We ran ωB97M-V//ωB97X-D3(BJ) on the gas-phase reaction Ru(C2H4)(CO)4⁻ (weakly bound complex) → Ru(C2H4)(CO)3⁻ + CO (remark: not checked against measurements) and found that its dissociation energy (T = 0 K) is 0.44 eV.
We ran ωB97M-V//ωB97X-D3(BJ) on the gas-phase dissociation Ti(NMe2)2⁺ → Ti(NMe2) + NMe2⁺ (rearranged) (remark: not checked against measurements; a ground state's spin is unsure) and found that its dissociation energy (T = 0 K) is 3.51 eV.
When the gas-phase dissociation GaMe2(PH3)⁻ (in loosely held pieces) → GaMe(PH3)⁻ + CH3 is calculated with ωB97M-V//ωB97X-D3(BJ) (remark: not checked against measurements; a structure keeps a stray imaginary mode), the dissociation energy (T = 0 K) is 2.53 eV.
When the gas-phase dissociation SbCl2(OiPr)⁺ → SbCl(OiPr)⁺ + Cl is calculated with ωB97M-V//ωB97X-D3(BJ) (remark: not checked against measurements; the ion is at best metastable), the dissociation energy (T = 0 K) is 1.50 eV.
We ran ωB97M-V//ωB97X-D3(BJ) on the gas-phase dissociation ZrCl4(NCMe)⁻ (rearranged) → ZrCl4⁻ + MeCN (NCMe: acetonitrile) (remark: not checked against measurements; the ion may have a lower form) and found that its dissociation energy (T = 0 K) is 0.45 eV.
When the gas-phase dissociation ZrH(iPr)3⁺ (rearranged) → Zr(iPr)3 + H⁺ is calculated with ωB97M-V//ωB97X-D3(BJ) (remark: not checked against measurements), the dissociation energy (T = 0 K) is 9.85 eV.
We ran ωB97M-V//ωB97X-D3(BJ) on the gas-phase dissociation Co(MeCp)(chd)⁺ → Co(chd)⁺ + MeCp (chd: 1,3-cyclohexadiene) (remark: not checked against measurements; the double hybrid and the other functionals disagree) and found that its dissociation energy (T = 0 K) is 3.55 eV.
We ran ωB97M-V//ωB97X-D3(BJ) on the gas-phase dissociation V(SiMe3)Cl3⁻ → VCl3 + SiMe3⁻ (remark: not checked against measurements) and found that its dissociation energy (T = 0 K) is 4.05 eV.
When the gas-phase dissociation ScEt3⁺ → ScEt2 + C2H5⁺ is calculated with ωB97M-V//ωB97X-D3(BJ) (remark: not checked against measurements), the dissociation energy (T = 0 K) is 3.75 eV.
We ran ωB97M-V//ωB97X-D3(BJ) on the gas-phase dissociation WO2(NMe2)2⁺ → WO2(NMe2) + NMe2⁺ (rearranged) (remark: not checked against measurements) and found that its dissociation energy (T = 0 K) is 1.32 eV.
When the gas-phase dissociation Mo(C2Me2)(CO)5⁻ (in loosely held pieces) → Mo(CO)5⁻ + MeC≡CMe (C2Me2: 2-butyne) is calculated with ωB97M-V//ωB97X-D3(BJ) (remark: not checked against measurements), the dissociation energy (T = 0 K) is 0.08 eV.
When the gas-phase dissociation Pt(CO)2(thf)⁺ → Pt(CO)(thf) + CO⁺ (thf: tetrahydrofuran) is calculated with ωB97M-V//ωB97X-D3(BJ) (remark: not checked against measurements), the dissociation energy (T = 0 K) is 7.73 eV.